* InAl3B2As6 (P1), substitutional Pb on the Al site (Pb_Al) (site 2 of 3), 1 in 6: vdW-DF3-opt1 computed highest occupied to lowest unoccupied eigenvalue gap 0.000 eV
* Ti2SnN (P6_3/mmc): DFT-PBEsol density of electronic states g(E) within roughly 0.2 eV on either side of the Fermi level 0.729 states/eV per atom, VRH shear modulus G 80.79 GPa, VRH-averaged elastic modulus E 204.7 GPa, C11 230.4 GPa, C12 71.26 GPa, C13 115.3 GPa
* Pb2HgS2I2 (C2/m), (010) surface, 4.4 Å film: DFT-r2SCAN electron affinity (EA) 3.51 eV
* B1 HfN, substitutional Sb on the Hf site (Sb_Hf), 1 in 27: r2SCAN+SOC density of electronic states g(E) within roughly 0.4 eV on either side of the Fermi level 0.281 states/eV per atom
* Al3B3P4As2 (P3m1), neutral As-on-B antisite defect (As_B) (next to 3 As and 1 P), 48-atom cell, from the pure elements: PET-OMat-S+D3(BJ) (machine-learned potential) formation energy E_f 1.97 eV
* Mn3Si2Te6 (P-31c), neutral Te-on-Si antisite, 44-atom cell, from the pure elements: MACE-MPA-0 (machine-learned potential) (remark: not the ground state) formation energy E_f 0.93 eV
* MoPd2Si3 (Pmc2_1), (110) surface, 9.6 Å film: PET-OMAD-S (machine-learned potential) surface energy 2.01 J/m2
* CaHgSn, (10-10)-cut slab, about 8 Å thick, with Cd for the outermost Hg: HISS+SOC computed energy band gap 0.00 eV
* In6N3PAs2 (Cm), neutral In-on-As antisite (site 2 of 2), 36-atom cell, from the pure elements: DFT-HSE06 (remark: doubtful: it includes the strain energy of another functional's geometry) formation energy E_f 2.25 eV
* Sr4Pt2Cd6AlGa7 (I-42m): PET-MAD-S 1.6 (machine-learned potential) volume 22.5 Å³ per atom
* WCrB (Immm), neutral Cr-site vacancy (V_Cr), 30-atom cell: DFT-HSE06 density of electronic states g(E) within roughly 0.4 eV on either side of the Fermi level 0.369 states/eV per atom
* Zn2SeTe (Cm): SG4 reciprocal of the direction-averaged inverse hole effective mass 0.188 m₀
* NiAs-type ScTe (P6_3/mmc), substitutional Sn on the Sc site (Sn_Sc), 1 in 24: PET-OMAD-S (machine-learned potential) substitution energy E_sub 2.59 eV
* BaMg2AuAg (I4mm), (100) surface, 4.5 Å film: r2SCAN+SOC E_vac − E_F 2.83 eV
* Nb2TiVO8 (Cmmm), (100) surface, 9.9 Å film: r2SCAN+D3(BJ)-ATM density of electronic states g(E) within roughly 0.2 eV on either side of the Fermi level 0.267 states/eV per atom, spin polarisation of the electronic states near the Fermi level 88.89 %, highest spin magnetic moment among all atomic sites 2.012 Bohr magnetons
* Zr5Ag (P4/mmm): DFT-r2SCAN unit-cell parameter a 3.207 angstrom, unit cell dimension c 12.97 angstrom
* Fr2Se3 (Cmc2_1), (110) surface, 19.5 Å film: DFT-r2SCAN VBM depth below vacuum 3.80 eV
* TaRh3 (P6_3/mmc), (0001) surface, 8.8 Å film: DFT-HSE06 computed energy band gap 0.00 eV
* Ta5Te2 (I4/mmm), sheet, 2 layers: r2SCAN+D3(BJ)-ATM density of electronic states g(E) within roughly 0.2 eV on either side of the Fermi level 0.590 states/eV per atom
* MgZr3Co2 (P4/mmm), (101) surface, 11.8 Å film: DFT-PBEsol E_vac − E_F 3.96 eV
* Fe3Co2Ni (P4mm), (110) surface, 5.2 Å film: HISS (remark: doubtful: it includes the strain energy of another functional's geometry) surface energy 1.35 J/m2
* Mn5Si3-type Y5Si3, substitutional Bi on the Si site (Bi_Si), 1 in 12: DFT-PBEsol density of electronic states g(E) within roughly 0.4 eV on either side of the Fermi level 0.688 states/eV per atom
* CaTiF5 (C2/c), substitutional O on the F site (O_F) (site 1 of 3), 1 in 20: DFT-r2SCAN M_tot per cell 3 Bohr magnetons, highest spin magnetic moment among all atomic sites 0.755 Bohr magnetons
* SnGe4C (I-4m2), As substituting for Ge (next to 2 Ge and 2 Sn), 1 in 20: DFT-r2SCAN unit-cell parameter a 3.861 angstrom, unit cell dimension c 16.66 angstrom, average bond length at the dopant site (4 nearest neighbors) 2.532 angstrom, per-atom volume change ΔV/V_0 0.396 %